Computed values

GGA-PBEsol predicts that LuPa₃N₄ (P4/nmm, #129) has a formation enthalpy of -1.8 eV atom⁻¹. r²SCAN+U gives Ba4Fe3Cr(SO4)8 (P1) a formation enthalpy of -2.1 eV atom⁻¹.